* BaLa2Se3 in P-3m1: r2SCAN-L density of electronic states g(E) within roughly 0.2 eV on either side of the Fermi level 0.476 states/eV per atom
* CrMoAs2 in Pmc2_1, (010) facet, 18.7 Å thick layer: v2-sregTM density of electronic states g(E) within roughly 0.2 eV on either side of the Fermi level 0.823 states/eV per atom
* ScNi2Al2 in P4/nmm, (100) facet, 7.6 Å thick layer: DFT-r2SCAN density of electronic states g(E) within roughly 0.2 eV on either side of the Fermi level 0.509 states/eV per atom
* PdAuAl4, thin (101)-oriented layer, ≈14-Å-thick layer, film plane {111} in the underlying cubic frame, outermost Al exchanged for In: HISS density of electronic states g(E) within roughly 0.2 eV on either side of the Fermi level 0.308 states/eV per atom
* dihafnium selenide in P6_3/mmc, (10-10) facet, 11.8 Å thick layer: MGGAC density of electronic states g(E) within roughly 0.2 eV on either side of the Fermi level 0.609 states/eV per atom
* Mg3Sc4Cu in P4/mmm, (110) facet, 4.6 Å thick layer: DFT-HSE06 density of electronic states g(E) within roughly 0.2 eV on either side of the Fermi level 0.606 states/eV per atom
* MgHf2In3 in Cmmm: BEEF-vdW density of electronic states g(E) within roughly 0.2 eV on either side of the Fermi level 0.385 states/eV per atom
* B2 RhGa, (110) facet, 8.5 Å thick layer: GAM density of electronic states g(E) within roughly 0.2 eV on either side of the Fermi level 0.411 states/eV per atom
* TiAuAl, thin (11-20)-oriented layer, approx. thickness 9 Å, In instead of the outermost Al: DFT (LDA) density of electronic states g(E) within roughly 0.2 eV on either side of the Fermi level 0.924 states/eV per atom
* IrSnTe4 in C2/m, (010) facet, 8.2 Å thick layer: optB88-vdW density of electronic states g(E) within roughly 0.2 eV on either side of the Fermi level 0.581 states/eV per atom
* ZrNb2C2 in Immm, (100) surface, 4.8 Å film: HSEsol density of electronic states g(E) within roughly 0.2 eV on either side of the Fermi level 0.532 states/eV per atom
* Zr2Co2Sn in Cmmm, (110) facet, 3.7 Å thick layer: DFT-PBEsol (remark: doubtful) density of electronic states g(E) within roughly 0.2 eV on either side of the Fermi level 1.047 states/eV per atom